Calculated properties

With r2SCAN+SOC, we obtain for Ag2 Cu1 Sn1(100) (P2₁/m) (14.6 Å slab) an average DOS within approximately ±0.2 eV of the Fermi level of 0.275 states/eV per atom. Calculations on Au1 Pd1(11-20) (R-3m) (5.6 Å slab) with PBEsol (remark: doubtful) yield an average DOS within approximately ±0.2 eV of the Fermi level of 1.038 states/eV per atom. With PBEsol, we obtain for ZrN (P63/mmc) an average DOS within approximately ±0.2 eV of the Fermi level of 0.261 states/eV per atom and an avg. Fermi velocity vF of 4.744 10⁵ m/s. With PBE, we obtain for C1 Cl1 La2 (R-3m) an average DOS within approximately ±0.2 eV of the Fermi level of 0.382 states/eV per atom and an avg. Fermi velocity vF of 5.035 10⁵ m/s. Calculations on fcc Ag(001) (6.2 Å slab) with PBE yield an average DOS within approximately ±0.2 eV of the Fermi level of 0.366 states/eV per atom. Calculations on Cu5 Ni2 (C2/m) with r2SCAN yield an average DOS within approximately ±0.2 eV of the Fermi level of 0.490 states/eV per atom. Calculations on Ag1 Li3(0001) (P6₃/mmc) (4.6 Å slab) with PBEsol yield an average DOS within approximately ±0.2 eV of the Fermi level of 0.500 states/eV per atom. Calculations on Ge4 Mn1 Ta1(100) (C2/m) (16.3 Å slab) with LDA yield an average DOS within approximately ±0.2 eV of the Fermi level of 0.575 states/eV per atom, a spin polarization near the Fermi level of 9.35 % and a largest local spin magnetic moment μ_spin of 1.259 μB.